DFT results

## diamond cubic Si in Fd-3m, Au on Si's site next to interstitial Cr, charge 0, spin 3/2, about C3v symmetry, nucleus: Au with 4 Si at 2.32 to 2.50 Å and 1 Cr at 2.61 Å, part of the defect, 2.61 Å from the atom with the most spin
PBEsol on HSE06 geometries results
remark: transition-metal guests' couplings missed their lab check; may be spin-contaminated; sensitive to the k-mesh; the orbital term is left out, and may be large
¹⁹⁷Au isotropic hyperfine coupling constant: 25.3 MHz
¹⁹⁷Au anisotropic hyperfine coupling b (A∥ = a + 2b): 1.77 MHz